Computed values

- HfNbMoS₆ (No. 146): rVV10 (remark: not the ground state) formation energy -1.1 eV per atom
- BaRhRuSn2 (P4/nmm): PBEsol formation energy -0.4 eV per atom
- NaTlAs (C2/m): LDA (remark: doubtful: it includes the strain energy of another functional's geometry) formation energy -0.2 eV per atom
- NiZrO₃ (No. 148): r2SCAN formation energy -2.6 eV per atom
- Au₂CuSb₄ (No. 166): r²SCAN+rVV10 formation energy 0.1 eV per atom
- NiTe₅ (No. 65): PET-OMat-S (machine-learned potential) formation energy 0.0 eV per atom
- SnGe2Si13 (P-42m): PBEsol formation energy 0.0 eV per atom
- CuGa2Te4 (I-42m), started as Fmm2: PBEsol formation energy -0.2 eV per atom